Calculated properties

formula  system  method  remark  result
bilayer of GaSe-type Ga2SSe (Se-Ga-Ga-S from the bottom) on GaSe-type Ga2SSe (S-Ga-Ga-Se from the bottom) sliding from AbbA BaaB to AbbA CbbC stacking  sites lettered from the bottom, anions in capitals  rev-vdW-DF2  not checked against measurements; sensitive to the choice of valence shells  interlayer binding energy (in AbbA BaaB stacking) 15.94 meV/Å²; sliding barrier out of AbbA BaaB stacking 13.41 meV per unit cell; sliding barrier per area (out of AbbA BaaB stacking) 1.136 meV/Å²; sliding barrier out of AbbA CbbC stacking 11.38 meV per unit cell; peak interlayer shear stress (out of AbbA BaaB stacking) 254 MPa
6-layer WS₂ with the layer registry AbA/BcB/AbA/CaC/AbA/BcB  sites lettered from the bottom, anions in capitals  rev-vdW-DF2  not checked against measurements; this method probably binds layers somewhat too strongly  layer-layer binding energy per vdW interface 22.58 meV Å⁻²
3-layer GaS in the AbbA/CaaC/AbbA configuration  sites lettered from the bottom, anions in capitals  rev-vdW-DF2  not checked against measurements; this method probably binds layers somewhat too strongly  layer-layer binding energy per vdW interface 15.86 meV Å⁻²
bilayer of HfSSe (S-Hf-Se from the bottom) on GaSe sliding from AbbA BcA to AbbA CaB stacking  sites lettered from the bottom, anions in capitals, strained to a common lattice  LDA  not checked against measurements; the LDA lacks long-range dispersion  interlayer binding energy (in AbbA BcA stacking) 10.36 meV/Å²
bilayer of GaSe-type Ga2SSe (Se-Ga-Ga-S from the bottom) on GaSe sliding from AbbA BaaB to AbbA CbbC stacking  sites lettered from the bottom, anions in capitals, strained to a common lattice  LDA  not checked against measurements; the LDA lacks long-range dispersion  interlayer binding energy (in AbbA BaaB stacking) 8.89 meV/Å²
PtSSe (Se-Pt-S from the bottom) on PtSe₂ bilayer sliding from AbC AcB to AbC BaC stacking  sites lettered from the bottom, anions in capitals, strained to a common lattice  r2SCAN+rVV10  not checked against measurements  interlayer binding energy per area in AbC BaC stacking 19.69 meV Å⁻²; sliding energy barrier from AbC BaC stacking 23.38 meV per unit cell; sliding energy barrier per unit area, starting from AbC BaC stacking 2.031 meV Å⁻²; sliding energy barrier from AbC AcB stacking 22.02 meV per unit cell; peak interlayer shear stress out of AbC BaC stacking 489 MPa
bilayer of GaSe-type GaInS2 (S-Ga-In-S from the bottom) on GaSe sliding from AbbA BccB to AbbA CaaC stacking  sites lettered from the bottom, anions in capitals, strained to a common lattice  LDA  not checked against measurements; the LDA lacks long-range dispersion  interlayer binding energy (in AbbA BccB stacking) 9.06 meV/Å²
6-layer WSe₂ with the layer registry AbA/BcB/AbA/CaC/AbA/BcB  sites lettered from the bottom, anions in capitals  rev-vdW-DF2  not checked against measurements; sensitive to the choice of valence shells  layer-layer binding energy per vdW interface 22.49 meV Å⁻²
3-layer stack of α-In2Se3 (fourfold side down) in AbBcA BcCaB CaAbC stacking  sites lettered from the bottom, anions in capitals  rev-vdW-DF2  not checked against measurements; rough, as the gap is nearly or fully closed; sensitive to the choice of valence shells  layer-layer binding energy per vdW interface 18.12 meV Å⁻²
a bilayer of ZrSSe (S-Zr-Se from the bottom) sliding from AbC AcB to AbC BaC stacking  sites lettered from the bottom, anions in capitals  LDA  not checked against measurements; the LDA lacks long-range dispersion  interlayer binding energy per area in AbC BaC stacking 11.62 meV Å⁻²
5-layer stack of BN in Ab Bc Ca Ab Ca stacking  sites lettered from the bottom, anions in capitals  optB86b-vdW  not checked against measurements; this method probably binds layers somewhat too strongly  layer-layer binding energy per vdW interface 25.52 meV Å⁻²
antiparallel heterostructure with MgBr₂ as the upper layer and GaSe as the lower layer, going from AbbA BaC to AbbA CbA stacking by sliding  sites lettered from the bottom, anions in capitals, strained to a common lattice  LDA  not checked against measurements; the LDA lacks long-range dispersion  interlayer binding energy (in AbbA CbA stacking) 7.59 meV/Å²
bilayer of GaSe-type GaInS2 (S-In-Ga-S from the bottom) on ZrS2 sliding from AbC AbbA to AbC BccB stacking  sites lettered from the bottom, anions in capitals, strained to a common lattice  optB86b-vdW  not checked against measurements; this method probably binds layers somewhat too strongly  interlayer binding energy (in AbC AbbA stacking) 20.64 meV/Å²; ΔE_slide out of AbC AbbA stacking 20.87 meV per unit cell; area-normalized sliding barrier for sliding away from AbC AbbA stacking 1.771 meV Å⁻²; sliding barrier out of AbC BccB stacking 7.38 meV per unit cell
a bilayer of MoSiGeN4 (N-Ge-N-Mo-N-Si-N from the bottom) on MoSiGeN4 (N-Si-N-Mo-N-Ge-N from the bottom) sliding from AbBcBbA BcCaCcB to AbBcBbA CaAbAaC stacking  sites lettered from the bottom, anions in capitals  LDA  not checked against measurements; the LDA lacks long-range dispersion  Eb 9.43 meV Å⁻²
bilayer of GaSe-type Ga2SeTe (Se-Ga-Ga-Te from the bottom) on SnSe2 sliding from AbC AccA to AbC BaaB stacking  sites lettered from the bottom, anions in capitals, strained to a common lattice  r2SCAN+rVV10  not checked against measurements  interlayer binding energy (in AbC AccA stacking) 15.21 meV/Å²; activation energy for interlayer sliding from AbC AccA stacking 17.63 meV per unit cell; sliding barrier per area out of AbC AccA stacking 1.363 meV Å⁻²; ΔEs per unit cell, starting from AbC BaaB stacking 15.65 meV per unit cell
bilayer of GaSe-type GaInTe2 (Te-In-Ga-Te from the bottom) on GaSe-type GaInTe2 (Te-Ga-In-Te from the bottom) sliding from AbbA BaaB to AbbA CbbC stacking  sites lettered from the bottom, anions in capitals  optB86b-vdW  not checked against measurements; sensitive to the choice of valence shells  interlayer binding energy (in AbbA CbbC stacking) 18.63 meV/Å²; sliding barrier out of AbbA CbbC stacking 22.21 meV per unit cell; sliding barrier per area (out of AbbA CbbC stacking) 1.460 meV/Å²; sliding barrier out of AbbA BaaB stacking 20.61 meV per unit cell; peak interlayer shear stress (out of AbbA CbbC stacking) 316 MPa
4-layer stack of MoSi2N4 in AbBcBbA CaAbAaC AbBcBbA BcCaCcB stacking  sites lettered from the bottom, anions in capitals  r2SCAN+rVV10  not checked against measurements  layer-layer binding energy per vdW interface 26.80 meV Å⁻²; electrostatic potential step Δφ across the slab (vacuum above minus below) 132.1 mV; P_2D (out of plane, positive upward) 1.17 pC/m
parallel bilayer of GaSe-type AlSe on ZrS2 sliding from AbC AbbA to AbC BccB stacking  sites lettered from the bottom, anions in capitals, strained to a common lattice  LDA  not checked against measurements; the LDA lacks long-range dispersion  interlayer binding energy (in AbC AbbA stacking) 11.08 meV/Å²
bilayer of MoSSe (Se-Mo-S from the bottom) over MoSSe (S-Mo-Se from the bottom) along the sliding path from AbA BcB to AbA CaC  at +4% biaxial strain, sites lettered from the bottom, anions in capitals  LDA  not checked against measurements; the LDA lacks long-range dispersion  Eb 13.34 meV Å⁻²
an antiparallel bilayer of PtS2 sliding from AbC AcB to AbC BaC stacking  at -2% biaxial strain, sites lettered from the bottom, anions in capitals  optB86b-vdW  not checked against measurements; this method probably binds layers somewhat too strongly  Eb 22.98 meV Å⁻²; E_barrier for interlayer sliding 21.73 meV per unit cell; sliding energy barrier per unit area 2.081 meV Å⁻²
ZrSSe (Se-Zr-S from the bottom) on PtSe₂ bilayer sliding from AbC AcB to AbC BaC stacking  sites lettered from the bottom, anions in capitals, strained to a common lattice  rev-vdW-DF2  not checked against measurements; sensitive to the choice of valence shells  interlayer binding energy per area in AbC BaC stacking 20.38 meV Å⁻²; sliding energy barrier from AbC BaC stacking 26.85 meV per unit cell; sliding energy barrier per unit area, starting from AbC BaC stacking 2.249 meV Å⁻²; sliding energy barrier from AbC AcB stacking 9.84 meV per unit cell; peak interlayer shear stress out of AbC BaC stacking 454 MPa
a bilayer of PtSSe (S-Pt-Se from the bottom) on HfS2 sliding from AbC AbC to AbC BcA stacking  sites lettered from the bottom, anions in capitals, strained to a common lattice  LDA  not checked against measurements; the LDA lacks long-range dispersion  Eb in AbC AbC stacking 14.24 meV Å⁻²
parallel bilayer MoS₂ on the sliding pathway with initial state AbA BcB and final state AbA CaC  at -1% biaxial strain, sites lettered from the bottom, anions in capitals  rev-vdW-DF2  not checked against measurements; this method probably binds layers somewhat too strongly  Eb 22.61 meV Å⁻²; E_barrier for interlayer sliding 15.57 meV per unit cell; sliding energy barrier per unit area 1.833 meV Å⁻²
AbbA BccB → AbbA CaaC sliding transition in GaSe-type Ga₂SeTe bilayers with Te faces at the interface (Se-Ga-Ga-Te below, Te-Ga-Ga-Se above)  sites lettered from the bottom, anions in capitals  rev-vdW-DF2  not checked against measurements; sensitive to the choice of valence shells  Eb 16.34 meV Å⁻²; E_barrier for interlayer sliding 17.57 meV per unit cell; sliding energy barrier per unit area 1.304 meV Å⁻²; interlayer shear strength 289 MPa